Simulation summary

formula & space group & case & functional & result \\
\hline
GeSi$_{2}$ & Imm2 & biaxially strained by -0.8% in the (001) plane & DFT (r2SCAN) & frequency of the lowest Γ-point optical mode (negative values denote imaginary frequencies) 108.9 1/cm \\
rock-salt yttrium nitride & - & - & DFT (LDA) & Voigt–Reuss–Hill shear modulus 135.7 GPa; E$_{VRH}$ 325.4 GPa; c$_{11}$ 369.1 GPa; c$_{12}$ 85.31 GPa; c$_{44}$ 131.8 GPa; Poisson's ratio ν$_{H}$ in the Hill approximation 0.199 \\
In$_{2}$Sb$_{2}$S$_{3}$Te$_{3}$ & Cm & - & DFT-PBEsol & volume per atom 27.4 Å³/atom \\
CuPdNiSn & F$\bar{4}$3m & constrained to the CuPdNiGa lattice & DFT-PBEsol & near-Fermi-level density of states (DOS, window half-width ≈ 0.2 eV) 0.433 states/eV per atom; average v$_{F}$ 7.796 10⁵ m/s; max. atomic spin moment m$_{s}$ 0.000 Bohr magnetons \\